Calculated properties

rev-vdW-DF2 predicts that orthorhombic ordered Sc0.5Ga0.5N (Pmc2_1, orthorhombic) has an E_f of -1.16 eV/atom.